Q: What does rev-vdW-DF2 give for SiMe3(NHSiMe3) adsorbed on bare Ta(110) (coverage 0.81 × 10¹⁴ cm⁻², molecular state) (remark: the same calculation in r2SCAN+rVV10 missed its lab check)?
A: The binding energy to the surface (negative if bound) is -0.59 eV.

Q: What does ωB97M-V//r²SCAN+rVV10 give for WCl5 adsorbed on a free monolayer of MoS2 (coverage 0.72 per nm², intact) (remark: not checked against measurements)?
A: The binding energy to the surface (negative if bound) is -0.56 eV.

Task: estimate the RPA+rSE@PBEsol//r²SCAN+rVV10 result for AlMe3 adsorbed on amorphous HfO2 with 6.7 OH per nm² (coverage 0.84 × 10¹⁴ cm⁻², molecular state) (remark: not checked against measurements; one small patch, and a learned potential made the glass; counts from the monomer, though the vapour can be largely dimers; a bond of the surface opens).
Answer: binding energy to the surface (negative if bound) -1.64 eV

Q: What does r²SCAN+rVV10 give for C2H6 adsorbed on the hydroxylated bixbyite Y2O3 (111) surface (3.1 bridging OH nm⁻²) (coverage 0.52 × 10¹⁴ cm⁻², molecular state) (remark: not checked against measurements)?
A: The binding energy to the surface (negative if bound) is -0.41 eV.

Q: What does CCSD(T)-corrected RPA+rSE//r²SCAN+rVV10 give for AlCl3 adsorbed on Cl-terminated Si(100)-(2×1) with one Cl per dimer atom (coverage 0.85 × 10¹⁴ cm⁻², molecular state) (remark: not checked against measurements; counts from the monomer, though the vapour can be largely dimers)?
A: The binding energy to the surface (negative if bound) is -0.46 eV.

Task: estimate the RPBE result for atomic oxygen on the ruthenium (0001) surface with all fcc hollow sites occupied by hydrogen (coverage of 0.99 nm⁻²) (remark: not checked against measurements; at best metastable, as a reacted form is lower in r2SCAN+rVV10; a bond of the surface opens).
Answer: binding energy to the surface (negative if bound) -3.49 eV and adsorption energy per half O2 molecule consumed, free O2 as reference -0.59 eV

Task: estimate the RPBE-D3//r²SCAN+rVV10 result for InMe3 adsorbed on bare monoclinic ZrO2(-111) (coverage 0.75 × 10¹⁴ cm⁻², molecular state) (remark: not checked against measurements).
Answer: binding energy to the surface (negative if bound) -1.05 eV

Q: What does rev-vdW-DF2 give for Mo(CH2CHCH2)Cp(CO)2 adsorbed on Mo(321) (remark: this method missed its lab check; some starts fell apart, so it may be short-lived)?
A: The ΔE_ads (negative for stable adsorption) is -5.69 eV and the formation energy relative to Mo(s), CH4(g), H2O(g) and H2(g) is 6.81 eV.

Q: What does optB88-vdW//rev-vdW-DF2 give for HI on Al/Ni-terminated NiAl(110) with 10.7 preadsorbed O atoms/nm² (surface cell area 0.94 nm²) (remark: the same calculation in rev-vdW-DF2 missed its lab check on clean surfaces; the surface itself rearranges; an adsorbed state may be short-lived)?
A: The ΔE_ads (negative for stable adsorption) is -0.31 eV.

Task: estimate the optB88-vdW//rev-vdW-DF2 result for CO adsorbed on Si-terminated C54-TiSi2(111) (remark: the same calculation in rev-vdW-DF2 missed its lab check).
Answer: ΔE_ads (negative for stable adsorption) -1.28 eV and formation energy (gas-phase references: CH4, H2O, H2) 1.35 eV

Q: What does RPBE-D3//r²SCAN+rVV10 give for SiMe3(OMe) adsorbed on amorphous Si2N2O with 1.7 NH2, 3.4 OH and 3.4 NH per nm² (coverage 0.85 × 10¹⁴ cm⁻², molecular state) (remark: not checked against measurements; one small patch, and a learned potential made the glass; the surface is metastable, as it has a lower form)?
A: The binding energy to the surface (negative if bound) is -0.76 eV.

Task: estimate the optB88-vdW//rev-vdW-DF2 result for HCl/Rh(111) (remark: the same calculation in rev-vdW-DF2 missed its lab check).
Answer: ΔE_ads (negative for stable adsorption) -0.34 eV

Q: What does RPBE-D3//r²SCAN+rVV10 give for SiH3(NMe2) adsorbed on bare anatase TiO2(101) (coverage 0.86 per nm², intact) (remark: not checked against measurements)?
A: The binding energy to the surface (negative if bound) is -1.06 eV.

Q: What does rev-vdW-DF2 give for Al(Me-amd)(C2H5)2 adsorbed on Al/Sc-terminated Al3Sc(111) (Me-amd: N,N'-dimethylacetamidinate) (remark: this method missed its lab check)?
A: The ΔE_ads (negative for stable adsorption) is -1.44 eV and the formation energy relative to Al(s), CH4(g), NH3(g) and H2(g) is 4.69 eV.

Q: What does optB88-vdW//rev-vdW-DF2 give for Cu(hfac)2 adsorbed on Al-terminated θ-CuAl2(001) precovered with 3.8 CH3 per nm² (1.83 nm² cell, hfac: hexafluoroacetylacetonate) (remark: the same calculation in rev-vdW-DF2 missed its lab check on clean surfaces; the surface itself rearranges; it may split as it lands; the search may have missed a lower arrangement of the layer)?
A: The ΔE_ads (negative for stable adsorption) is -6.23 eV.

Q: What does RPBE-D3//r²SCAN+rVV10 give for HBr/a-SiO2 with 4.1 surface OH groups per nm² (coverage 0.69 × 10¹⁴ cm⁻², molecular state) (remark: the same calculation in r2SCAN+rVV10 missed its lab check; one small patch, and a learned potential made the glass; the surface is metastable, as it has a lower form)?
A: The binding energy to the surface (negative if bound) is -0.42 eV.

Task: estimate the ωB97M-V//r²SCAN+rVV10 result for Mo(NMe2)4 adsorbed on β-Si3N4(0001) with 6.0 F and 6.0 NH per nm² (coverage 0.67 × 10¹⁴ cm⁻², molecular state) (remark: not checked against measurements).
Answer: binding energy to the surface (negative if bound) -0.66 eV

Q: What does r²SCAN+rVV10 give for atomic Cl adsorbed on hydroxylated α-Al2O3(0001), with 5.1 terminal OH and 5.1 bridging OH per nm² (coverage 0.73 per nm²) (remark: not checked against measurements)?
A: The binding energy to the surface (negative if bound) is -1.02 eV and the adsorption energy per half Cl2 molecule consumed, free Cl2 as reference is 0.29 eV.

Q: What does rev-vdW-DF2 give for N2H4 adsorbed on TiN(111), with a full layer of O in the places of the next N, and H on one O in three (coverage 1.08 per nm², intact) (remark: not checked against measurements; an idealized termination; at best metastable, as a reacted form is lower in r2SCAN+rVV10)?
A: The binding energy to the surface (negative if bound) is -0.85 eV.

Q: What does r²SCAN+rVV10//rev-vdW-DF2 give for AlH3(N(CH3)3) on RuAl(100), Al termination (remark: the same calculation in rev-vdW-DF2 missed its lab check)?
A: The ΔE_ads (negative for stable adsorption) is -2.33 eV and the formation energy relative to Al(s), CH4(g), NH3(g) and H2(g) is 0.60 eV.

Task: estimate the r²SCAN+rVV10 result for atomic H adsorbed on GaAs(100)-(2×2), ending in As dimers with one H each (coverage of 0.78 nm⁻²) (remark: not checked against measurements; at best metastable, as a reacted form is lower in r2SCAN+rVV10; a bond of the surface opens).
Answer: binding energy to the surface (negative if bound) -1.59 eV and adsorption energy per half H2 molecule consumed, free H2 as reference 0.74 eV

Task: estimate the rev-vdW-DF2 result for CH2CCHCCH(ads) on RhAl(110) with Al/Rh termination (remark: this method missed its lab check).
Answer: ΔE_ads (negative for stable adsorption) -3.31 eV and ΔEf [CH4(g)/H2(g) reference] 6.05 eV

Q: What does optB88-vdW//rev-vdW-DF2 give for I2(ads) on NiSi(111) with Ni/Si termination (remark: the same calculation in rev-vdW-DF2 missed its lab check; some starts fell apart, so it may be short-lived)?
A: The ΔE_ads (negative for stable adsorption) is -1.01 eV and the ΔEf [HI(g)/H2(g) reference] is -1.05 eV.

Q: What does ωB97M-V//r²SCAN+rVV10 give for SiH2I2/H/Si0.5Ge0.5(100)-(2×1) with 1 ML H, i.e. one H per surface dimer atom (coverage 0.82 × 10¹⁴ cm⁻², molecular state) (remark: not checked against measurements; one random arrangement of the alloy)?
A: The binding energy to the surface (negative if bound) is -0.53 eV.